a-InGaO (In:Ga = 1:5), O atom (bonded to 2 In and 2 Ga; 2.41 Å from the defect) at an O vacancy (charge 0; the missing O was bonded to 1 In and 3 Ga; nearest metals Ga at 1.3 Å, In at 2.2 Å, Ga at 2.4 Å, Ga at 3.0 Å and In at 3.5 Å); LAK on r²SCAN geometries (remark: such values missed their lab check; a learned potential made the glass); quadrupole coupling C_Q of ¹⁷O -2.16 MHz
a-InGaZnO4 at a low density of 4.75 g/cm³, O atom (bonded to 1 In and 2 Ga; 2.95 Å from the defect) at an O vacancy holding one H (charge -1; as H on metal; the missing O was bonded to 2 In and 1 Ga; nearest metals Ga at 1.7 Å, In at 2.6 Å, Ga at 3.2 Å, Zn at 3.3 Å and In at 3.5 Å); LAK on r²SCAN geometries (remark: such values missed their lab check; a learned potential made the glass; it may ionize in a larger cell; metals trap two of the electrons, and in HSE06 such forms are almost never as stable as charge +1); quadrupole coupling C_Q of ¹⁷O 5.04 MHz
a-GaZnO (Ga:Zn = 1:1), O atom (bonded to 2 Ga and 1 Zn; 3.44 Å from the defect) at interstitial H (charge +1; as a hydroxyl; nearest metals Ga at 2.4 Å, Ga at 2.4 Å, Ga at 2.9 Å, Ga at 3.1 Å and Ga at 3.7 Å); r²SCAN (remark: such values missed their lab check; a learned potential made the glass); quadrupole coupling C_Q of ¹⁷O 5.33 MHz; field-gradient asymmetry η 0.48
a-InZnO (In:Zn = 5:1), O atom (bonded to 3 In and 1 Zn at 2.03 to 2.21 Å), defect-free, quenched sample 2; LAK on r²SCAN geometries (remark: such values missed their lab check; a learned potential made the glass); quadrupole coupling C_Q of ¹⁷O -1.65 MHz
amorphous In-Ga-Zn oxide (In:Ga:Zn = 1:2:1), O atom (bonded to 3 Ga at 1.85 to 1.90 Å) (the lower in coupling of 2 such), defect-free, quenched sample 4; HSE06 on r²SCAN geometries (remark: such values missed their lab check; a learned potential made the glass); quadrupole coupling C_Q of ¹⁷O 5.45 MHz
a-GaZnO (Ga:Zn = 1:2), O atom (bonded to 1 Ga and 2 Zn; 2.93 Å from the defect) at interstitial H (charge -1; as H on metal; nearest metals Zn at 1.6 Å, Zn at 1.8 Å, Zn at 2.8 Å, Zn at 3.2 Å and Ga at 3.3 Å); r²SCAN (remark: such values missed their lab check; a learned potential made the glass; usually not the lowest form at this charge; includes a lasting rearrangement of the glass); quadrupole coupling C_Q of ¹⁷O 4.69 MHz; field-gradient asymmetry η 0.55
amorphous In-Ga-Zn-O (In:Ga:Zn = 2:1:1), O atom (bonded to 1 In and 2 Ga at 1.89 to 2.17 Å), defect-free, quenched sample 5; r²SCAN with semicore states (remark: such values missed their lab check; a learned potential made the glass); quadrupole coupling C_Q of ¹⁷O 5.73 MHz
amorphous In-Ga-Zn-O (In:Ga:Zn = 1:1:2), O atom (bonded to 1 In and 3 Zn; to 4 Zn without the defect; 2.20 Å from the defect) at an O vacancy (charge +2; the missing O was bonded to 2 In and 2 Zn; nearest metals Zn at 2.1 Å, In at 2.1 Å, In at 2.5 Å, Zn at 2.7 Å and Zn at 3.3 Å); HSE06 on r²SCAN geometries (remark: such values missed their lab check; a learned potential made the glass); quadrupole coupling C_Q of ¹⁷O 4.28 MHz
amorphous Ga2O3 (a-Ga2O3), O atom (bonded to 3 Ga; 2.66 Å from the defect) (the higher in coupling of 2 such) at an O vacancy holding one H (charge +1; as H on metal; the missing O was bonded to 3 Ga; nearest metals Ga at 1.7 Å, Ga at 1.9 Å, Ga at 2.5 Å, Ga at 3.1 Å and Ga at 3.5 Å); r²SCAN (remark: such values missed their lab check; a learned potential made the glass); quadrupole coupling C_Q of ¹⁷O 4.68 MHz; field-gradient asymmetry η 0.52
amorphous In-Ga-Zn-O (In:Ga:Zn = 2:1:2), O atom (bonded to 4 In and 1 Zn; 3.65 Å from the defect) at an O vacancy (charge +2; the missing O was bonded to 2 Ga and 1 Zn; nearest metals Zn at 2.1 Å, Ga at 2.3 Å, Ga at 2.8 Å, Zn at 3.1 Å and In at 3.1 Å); LAK on r²SCAN geometries (remark: such values missed their lab check; a learned potential made the glass); quadrupole coupling C_Q of ¹⁷O -2.03 MHz
amorphous In-Ga-Zn-O (In:Ga:Zn = 1:1:4), O atom (bonded to 1 In, 1 Ga and 1 Zn; 2.55 Å from the defect) at an O vacancy holding two H (charge +2; as one H on metal and a hydroxyl; the missing O was bonded to 2 Ga and 1 Zn; nearest metals Ga at 1.8 Å, Zn at 1.9 Å, Ga at 2.0 Å, Ga at 3.2 Å and Ga at 3.4 Å); LAK on r²SCAN geometries (remark: such values missed their lab check; a learned potential made the glass); quadrupole coupling C_Q of ¹⁷O -4.18 MHz
amorphous In-Ga-Zn-O (In:Ga:Zn = 3:1:1), O atom (neighbours Zn at 1.92 Å (which has 4 O), Zn at 1.94 Å (4 O), Zn at 1.96 Å (4 O), In at 2.17 Å (6 O); 2.98 Å from the defect) at an O vacancy (charge 0; the missing O was bonded to 2 In and 2 Zn; nearest metals In at 1.7 Å, Zn at 2.1 Å, In at 2.2 Å, Zn at 2.6 Å and Ga at 3.2 Å); HSE06 on r²SCAN geometries (remark: such values missed their lab check; a learned potential made the glass); quadrupole coupling C_Q of ¹⁷O 2.11 MHz; field-gradient asymmetry η 0.30